First-principles data

formula; system; theory; remark; result
gaseous SiI3OCH(CH3)2; 10 Pa partial pressure, N2 buffer gas at 100 Pa; unimolecular rate theory on r2SCAN-D4//PBE0-D3(BJ); the same calculation in ωB97M-V missed its lab check on main-group rates; "common logarithm of the total one-step unimolecular decomposition rate constant, in s⁻¹, at 100 °C -13.6; common logarithm of the total one-step unimolecular decomposition rate constant, in s⁻¹, at 200 °C -7.8; common logarithm of the total one-step unimolecular decomposition rate constant, in s⁻¹, at 300 °C -3.9; common logarithm of the total one-step unimolecular decomposition rate constant, in s⁻¹, at 400 °C -1.2; temperature at which the total single-step unimolecular decomposition rate constant reaches 0.01 s⁻¹ 365 °C"
gaseous AlH(CH3)2; 10 Pa partial pressure, N2 buffer gas at 100 Pa; unimolecular rate theory on CCSD(T)//PBE0-D3(BJ); "the same calculation in ωB97M-V missed its lab check on main-group rates; faster routes may be missing"; "common logarithm of the total one-step unimolecular decomposition rate constant, in s⁻¹, at 100 °C -31.1; common logarithm of the total one-step unimolecular decomposition rate constant, in s⁻¹, at 200 °C -20.3; common logarithm of the total one-step unimolecular decomposition rate constant, in s⁻¹, at 300 °C -13.2; common logarithm of the total one-step unimolecular decomposition rate constant, in s⁻¹, at 400 °C -8.7; temperature at which the total single-step unimolecular decomposition rate constant reaches 0.01 s⁻¹ 630 °C"
gaseous Zn(C2H5)(acac); 10 Pa in 100 Pa of N2, acac: acetylacetonate; unimolecular rate theory on ωB97M(2)//PBE0-D3(BJ); the same calculation in ωB97M-V missed its lab check on main-group rates; "common logarithm of the total one-step unimolecular decomposition rate constant, in s⁻¹, at 100 °C -15.9; common logarithm of the total one-step unimolecular decomposition rate constant, in s⁻¹, at 200 °C -9.9; common logarithm of the total one-step unimolecular decomposition rate constant, in s⁻¹, at 300 °C -5.9; common logarithm of the total one-step unimolecular decomposition rate constant, in s⁻¹, at 400 °C -2.7; temperature at which the total single-step unimolecular decomposition rate constant reaches 0.01 s⁻¹ 420 °C"
gaseous cyclo[CH2CH2CH2CH2CH2CH2CHCH]; 10 Pa partial pressure, N2 buffer gas at 100 Pa; unimolecular rate theory on r2SCAN-D4//PBE0-D3(BJ); "the same calculation in ωB97M-V missed its lab check on main-group rates; faster routes may be missing"; "common logarithm of the total one-step unimolecular decomposition rate constant, in s⁻¹, at 100 °C -20.8; common logarithm of the total one-step unimolecular decomposition rate constant, in s⁻¹, at 200 °C -13.7; common logarithm of the total one-step unimolecular decomposition rate constant, in s⁻¹, at 300 °C -9.0; common logarithm of the total one-step unimolecular decomposition rate constant, in s⁻¹, at 400 °C -5.7; temperature at which the total single-step unimolecular decomposition rate constant reaches 0.01 s⁻¹ 565 °C"
gaseous Al(C2H5)2(MeCp); 10 Pa partial pressure, N2 buffer gas at 100 Pa; unimolecular rate theory on ωB97M-V//PBE0-D3(BJ); this method missed its lab check on main-group rates; "common logarithm of the total one-step unimolecular decomposition rate constant, in s⁻¹, at 100 °C -10.3; common logarithm of the total one-step unimolecular decomposition rate constant, in s⁻¹, at 200 °C -5.4; common logarithm of the total one-step unimolecular decomposition rate constant, in s⁻¹, at 300 °C -2.2; common logarithm of the total one-step unimolecular decomposition rate constant, in s⁻¹, at 400 °C 0.1; temperature at which the total single-step unimolecular decomposition rate constant reaches 0.01 s⁻¹ 305 °C"
gaseous SiH3OH; 10 Pa partial pressure, N2 buffer gas at 100 Pa; unimolecular rate theory on ωB97M-V//PBE0-D3(BJ); this method missed its lab check on main-group rates; "common logarithm of the total one-step unimolecular decomposition rate constant, in s⁻¹, at 100 °C -24.4; common logarithm of the total one-step unimolecular decomposition rate constant, in s⁻¹, at 200 °C -16.4; common logarithm of the total one-step unimolecular decomposition rate constant, in s⁻¹, at 300 °C -11.2; common logarithm of the total one-step unimolecular decomposition rate constant, in s⁻¹, at 400 °C -7.5; temperature at which the total single-step unimolecular decomposition rate constant reaches 0.01 s⁻¹ 650 °C"
gaseous Al(N(CH3)2)2F; 10 Pa in 100 Pa of N2; unimolecular rate theory on PBE0-D3(BJ); the same calculation in ωB97M-V missed its lab check on main-group rates; "common logarithm of the total one-step unimolecular decomposition rate constant, in s⁻¹, at 100 °C -10.2; common logarithm of the total one-step unimolecular decomposition rate constant, in s⁻¹, at 200 °C -5.2; common logarithm of the total one-step unimolecular decomposition rate constant, in s⁻¹, at 300 °C -1.9; common logarithm of the total one-step unimolecular decomposition rate constant, in s⁻¹, at 400 °C 0.4; temperature at which the total single-step unimolecular decomposition rate constant reaches 0.01 s⁻¹ 295 °C"
gaseous NCCHO; 10 Pa partial pressure, N2 buffer gas at 100 Pa; unimolecular rate theory on ωB97M(2)//PBE0-D3(BJ); "the same calculation in ωB97M-V missed its lab check on main-group rates; faster routes may be missing"; "common logarithm of the total one-step unimolecular decomposition rate constant, in s⁻¹, at 100 °C -24.5; common logarithm of the total one-step unimolecular decomposition rate constant, in s⁻¹, at 200 °C -16.6; common logarithm of the total one-step unimolecular decomposition rate constant, in s⁻¹, at 300 °C -11.6; common logarithm of the total one-step unimolecular decomposition rate constant, in s⁻¹, at 400 °C -8.1; temperature at which the total single-step unimolecular decomposition rate constant reaches 0.01 s⁻¹ 710 °C"
gaseous SiBr2(CH3)2; 10 Pa in 100 Pa of N2; unimolecular rate theory on ωB97M-V//PBE0-D3(BJ); "this method missed its lab check on main-group rates; faster routes may be missing"; "common logarithm of the total one-step unimolecular decomposition rate constant, in s⁻¹, at 100 °C -30.4; common logarithm of the total one-step unimolecular decomposition rate constant, in s⁻¹, at 200 °C -21.1; common logarithm of the total one-step unimolecular decomposition rate constant, in s⁻¹, at 300 °C -15.0; common logarithm of the total one-step unimolecular decomposition rate constant, in s⁻¹, at 400 °C -10.6; temperature at which the total single-step unimolecular decomposition rate constant reaches 0.01 s⁻¹ 705 °C"
gaseous BHCl2; 10 Pa in 100 Pa of N2; unimolecular rate theory on CCSD(T)//PBE0-D3(BJ); the same calculation in ωB97M-V missed its lab check on main-group rates; "common logarithm of the total one-step unimolecular decomposition rate constant, in s⁻¹, at 100 °C -37.3; common logarithm of the total one-step unimolecular decomposition rate constant, in s⁻¹, at 200 °C -27.0; common logarithm of the total one-step unimolecular decomposition rate constant, in s⁻¹, at 300 °C -20.3; common logarithm of the total one-step unimolecular decomposition rate constant, in s⁻¹, at 400 °C -15.6"
gaseous HCOOH; 10 Pa partial pressure, N2 buffer gas at 100 Pa; unimolecular rate theory on r2SCAN-D4//PBE0-D3(BJ); the same calculation in ωB97M-V missed its lab check on main-group rates; "common logarithm of the total one-step unimolecular decomposition rate constant, in s⁻¹, at 100 °C -24.4; common logarithm of the total one-step unimolecular decomposition rate constant, in s⁻¹, at 200 °C -16.7; common logarithm of the total one-step unimolecular decomposition rate constant, in s⁻¹, at 300 °C -11.7; common logarithm of the total one-step unimolecular decomposition rate constant, in s⁻¹, at 400 °C -8.2; temperature at which the total single-step unimolecular decomposition rate constant reaches 0.01 s⁻¹ 710 °C"
gaseous Zr(CH3)2Cp2; 10 Pa in 100 Pa of N2; unimolecular rate theory on ωB97M-V//PBE0-D3(BJ); "this method missed its lab check on main-group rates; faster routes may be missing"; "common logarithm of the total one-step unimolecular decomposition rate constant, in s⁻¹, at 100 °C -12.0; common logarithm of the total one-step unimolecular decomposition rate constant, in s⁻¹, at 200 °C -6.9; common logarithm of the total one-step unimolecular decomposition rate constant, in s⁻¹, at 300 °C -3.5; common logarithm of the total one-step unimolecular decomposition rate constant, in s⁻¹, at 400 °C -1.0; temperature at which the total single-step unimolecular decomposition rate constant reaches 0.01 s⁻¹ 355 °C"
gaseous Al(CH3CH(CH3)O)I2; 10 Pa partial pressure, N2 buffer gas at 100 Pa; unimolecular rate theory on ωB97M-V//PBE0-D3(BJ); this method missed its lab check on main-group rates; "common logarithm of the total one-step unimolecular decomposition rate constant, in s⁻¹, at 100 °C -6.1; common logarithm of the total one-step unimolecular decomposition rate constant, in s⁻¹, at 200 °C -0.9; common logarithm of the total one-step unimolecular decomposition rate constant, in s⁻¹, at 300 °C 1.8; common logarithm of the total one-step unimolecular decomposition rate constant, in s⁻¹, at 400 °C 3.4; temperature at which the total single-step unimolecular decomposition rate constant reaches 0.01 s⁻¹ 175 °C"
gaseous Al(CH3CH(CH2)CH3)F2; 10 Pa in 100 Pa of N2; unimolecular rate theory on CCSD(T)//PBE0-D3(BJ); "the same calculation in ωB97M-V missed its lab check on main-group rates; faster routes may be missing"; "common logarithm of the total one-step unimolecular decomposition rate constant, in s⁻¹, at 100 °C -9.7; common logarithm of the total one-step unimolecular decomposition rate constant, in s⁻¹, at 200 °C -4.8; common logarithm of the total one-step unimolecular decomposition rate constant, in s⁻¹, at 300 °C -1.6; common logarithm of the total one-step unimolecular decomposition rate constant, in s⁻¹, at 400 °C 0.7; temperature at which the total single-step unimolecular decomposition rate constant reaches 0.01 s⁻¹ 285 °C"
gaseous cod; 10 Pa in 100 Pa of N2, cod: 1,5-cyclooctadiene; unimolecular rate theory on ωB97M-V//PBE0-D3(BJ); "this method missed its lab check on main-group rates; faster routes may be missing"; "common logarithm of the total one-step unimolecular decomposition rate constant, in s⁻¹, at 100 °C -27.3; common logarithm of the total one-step unimolecular decomposition rate constant, in s⁻¹, at 200 °C -18.8; common logarithm of the total one-step unimolecular decomposition rate constant, in s⁻¹, at 300 °C -13.2; common logarithm of the total one-step unimolecular decomposition rate constant, in s⁻¹, at 400 °C -9.2; temperature at which the total single-step unimolecular decomposition rate constant reaches 0.01 s⁻¹ 675 °C"
gaseous Al(CH3CH(CH2)CH3)2(acac); 10 Pa in 100 Pa of N2, acac: acetylacetonate; unimolecular rate theory on ωB97M-V//PBE0-D3(BJ); this method missed its lab check on main-group rates; "common logarithm of the total one-step unimolecular decomposition rate constant, in s⁻¹, at 100 °C -15.3; common logarithm of the total one-step unimolecular decomposition rate constant, in s⁻¹, at 200 °C -9.2; common logarithm of the total one-step unimolecular decomposition rate constant, in s⁻¹, at 300 °C -5.2; common logarithm of the total one-step unimolecular decomposition rate constant, in s⁻¹, at 400 °C -2.3; temperature at which the total single-step unimolecular decomposition rate constant reaches 0.01 s⁻¹ 410 °C"
gaseous Si(CH3)3(OH); 10 Pa partial pressure, N2 buffer gas at 100 Pa; unimolecular rate theory on ωB97M(2)//PBE0-D3(BJ); "the same calculation in ωB97M-V missed its lab check on main-group rates; faster routes may be missing"; "common logarithm of the total one-step unimolecular decomposition rate constant, in s⁻¹, at 100 °C -24.0; common logarithm of the total one-step unimolecular decomposition rate constant, in s⁻¹, at 200 °C -16.2; common logarithm of the total one-step unimolecular decomposition rate constant, in s⁻¹, at 300 °C -11.1; common logarithm of the total one-step unimolecular decomposition rate constant, in s⁻¹, at 400 °C -7.5; temperature at which the total single-step unimolecular decomposition rate constant reaches 0.01 s⁻¹ 650 °C"
gaseous Ti(N(CH3)2)4; 10 Pa partial pressure, N2 buffer gas at 100 Pa; unimolecular rate theory on CCSD(T)//PBE0-D3(BJ); the same calculation in ωB97M-V missed its lab check on main-group rates; "common logarithm of the total one-step unimolecular decomposition rate constant, in s⁻¹, at 100 °C -10.8; common logarithm of the total one-step unimolecular decomposition rate constant, in s⁻¹, at 200 °C -4.5; common logarithm of the total one-step unimolecular decomposition rate constant, in s⁻¹, at 300 °C -0.7; common logarithm of the total one-step unimolecular decomposition rate constant, in s⁻¹, at 400 °C 1.4; temperature at which the total single-step unimolecular decomposition rate constant reaches 0.01 s⁻¹ 260 °C"
gaseous CH3C(NH)NH2; 10 Pa partial pressure, N2 buffer gas at 100 Pa; unimolecular rate theory on ωB97M(2)//PBE0-D3(BJ); "the same calculation in ωB97M-V missed its lab check on main-group rates; faster routes may be missing"; "common logarithm of the total one-step unimolecular decomposition rate constant, in s⁻¹, at 100 °C -24.3; common logarithm of the total one-step unimolecular decomposition rate constant, in s⁻¹, at 200 °C -16.4; common logarithm of the total one-step unimolecular decomposition rate constant, in s⁻¹, at 300 °C -11.2; common logarithm of the total one-step unimolecular decomposition rate constant, in s⁻¹, at 400 °C -7.6; temperature at which the total single-step unimolecular decomposition rate constant reaches 0.01 s⁻¹ 645 °C"
gaseous SiCl2(CH3)2; 10 Pa partial pressure, N2 buffer gas at 100 Pa; unimolecular rate theory on CCSD(T)//PBE0-D3(BJ); "the same calculation in ωB97M-V missed its lab check on main-group rates; faster routes may be missing"; "common logarithm of the total one-step unimolecular decomposition rate constant, in s⁻¹, at 100 °C -32.2; common logarithm of the total one-step unimolecular decomposition rate constant, in s⁻¹, at 200 °C -22.4; common logarithm of the total one-step unimolecular decomposition rate constant, in s⁻¹, at 300 °C -16.0; common logarithm of the total one-step unimolecular decomposition rate constant, in s⁻¹, at 400 °C -11.2; temperature at which the total single-step unimolecular decomposition rate constant reaches 0.01 s⁻¹ 705 °C"
gaseous cyclo[CH2CH2CH2CH2CHCH]; 10 Pa in 100 Pa of N2; unimolecular rate theory on r2SCAN-D4//PBE0-D3(BJ); "the same calculation in ωB97M-V missed its lab check on main-group rates; faster routes may be missing"; "common logarithm of the total one-step unimolecular decomposition rate constant, in s⁻¹, at 100 °C -19.5; common logarithm of the total one-step unimolecular decomposition rate constant, in s⁻¹, at 200 °C -12.7; common logarithm of the total one-step unimolecular decomposition rate constant, in s⁻¹, at 300 °C -8.2; common logarithm of the total one-step unimolecular decomposition rate constant, in s⁻¹, at 400 °C -5.0; temperature at which the total single-step unimolecular decomposition rate constant reaches 0.01 s⁻¹ 530 °C"
gaseous OCHNCO; 10 Pa in 100 Pa of N2; unimolecular rate theory on PBE0-D3(BJ); "the same calculation in ωB97M-V missed its lab check on main-group rates; faster routes may be missing"; "common logarithm of the total one-step unimolecular decomposition rate constant, in s⁻¹, at 100 °C -19.1; common logarithm of the total one-step unimolecular decomposition rate constant, in s⁻¹, at 200 °C -12.2; common logarithm of the total one-step unimolecular decomposition rate constant, in s⁻¹, at 300 °C -7.7; common logarithm of the total one-step unimolecular decomposition rate constant, in s⁻¹, at 400 °C -4.6; temperature at which the total single-step unimolecular decomposition rate constant reaches 0.01 s⁻¹ 520 °C"
gaseous SiHF3; 10 Pa partial pressure, N2 buffer gas at 100 Pa; unimolecular rate theory on ωB97M-V//PBE0-D3(BJ); this method missed its lab check on main-group rates; "common logarithm of the total one-step unimolecular decomposition rate constant, in s⁻¹, at 100 °C -35.6; common logarithm of the total one-step unimolecular decomposition rate constant, in s⁻¹, at 200 °C -25.1; common logarithm of the total one-step unimolecular decomposition rate constant, in s⁻¹, at 300 °C -18.3; common logarithm of the total one-step unimolecular decomposition rate constant, in s⁻¹, at 400 °C -13.5"
gaseous AlH2(CH2CHCH2); 10 Pa in 100 Pa of N2; unimolecular rate theory on ωB97M(2)//PBE0-D3(BJ); the same calculation in ωB97M-V missed its lab check on main-group rates; "common logarithm of the total one-step unimolecular decomposition rate constant, in s⁻¹, at 100 °C -5.4; common logarithm of the total one-step unimolecular decomposition rate constant, in s⁻¹, at 200 °C -1.5; common logarithm of the total one-step unimolecular decomposition rate constant, in s⁻¹, at 300 °C 1.0; common logarithm of the total one-step unimolecular decomposition rate constant, in s⁻¹, at 400 °C 2.8; temperature at which the total single-step unimolecular decomposition rate constant reaches 0.01 s⁻¹ 185 °C"